Calculated properties

Task: estimate the PBE0-D3(BJ)//ωB97X-D3(BJ) result for the gas-phase dissociative electron attachment e⁻ + As(OH)3 → As(OH)2 + OH⁻ (remark: not checked against measurements).
Answer: thermochemical threshold energy at 0 K 2.20 eV